Calculated properties

compound  symmetry  system  theory  result
YB2C2  I4/mcm  -  WC  density of states within about 0.4 eV of the Fermi energy 0.176 states/eV per atom
ScNi4Au  F-43m  neutral vacancy on the gold sublattice (V_Au), 24-atom supercell  SCAN  density of states within about 0.4 eV of the Fermi energy 0.959 states/eV per atom
CuAl5  P-3m1  Ge substituting for Al (site 3 of 3), 1 in 20  DFT-r2SCAN  density of states within about 0.4 eV of the Fermi energy 0.365 states/eV per atom
hexagonal molybdenum phosphide  -  -  r²SCAN+SOC  density of states within about 0.4 eV of the Fermi energy 0.381 states/eV per atom
Ba3LaTa2O9  P-3m1  -  r²SCAN+rVV10  density of states within about 0.4 eV of the Fermi energy 0.213 states/eV per atom
MgZrCo  Cmcm  neutral vacancy on the zirconium sublattice (V_Zr), 36-atom supercell  DFT-PBEsol  density of states within about 0.4 eV of the Fermi energy 0.857 states/eV per atom; degree of spin polarisation around EF -6.44 %; largest local magnetic moment (spin contribution) 0.591 Bohr magnetons
Sr2MnFeO6  P4/mmm  neutral manganese-on-iron antisite defect (Mn_Fe), 40-atom supercell  DFT-HSE06  density of states within about 0.4 eV of the Fermi energy 0.074 states/eV per atom; degree of spin polarisation around EF 49.05 %; net spin magnetisation per cell 27 Bohr magnetons; largest local magnetic moment (spin contribution) 3.624 Bohr magnetons
Sc2Pt3CuSi4  P-4m2  neutral silicon-on-platinum antisite defect (Si_Pt) (5-fold site), 40-atom supercell  DFT-r2SCAN  density of states within about 0.4 eV of the Fermi energy 0.362 states/eV per atom
Nb8CuRh7  C2/m  distant dopant pair  DFT-PBEsol  density of states within about 0.4 eV of the Fermi energy 0.843 states/eV per atom; energy change ΔE on forming the pair from isolated defects 0.023 eV
Ni6Pd2Sn3Sb  Pmm2  -  r²SCAN+rVV10  density of states within about 0.4 eV of the Fermi energy 0.622 states/eV per atom
B2 RuAl  Pm-3m  Pd substituting for Ru, 1 in 16  DFT-HSE06  density of states within about 0.4 eV of the Fermi energy 0.511 states/eV per atom
W3TaMo2Al2  Pmm2  -  DFT-HSE06  density of states within about 0.4 eV of the Fermi energy 0.261 states/eV per atom; VRH shear modulus G 141.7 GPa; polycrystalline Young's modulus (Hill) 357.8 GPa; maximum zone-centre phonon frequency ω_max of the modelled cell 358.5 cm⁻¹; ΔH_mix relative to W3Mo3Al2 (Pmm2) and W3Ta3Al2 (Pmm2) -27.07 meV per atom; Voigt-Reuss-Hill Poisson ratio ν_VRH 0.262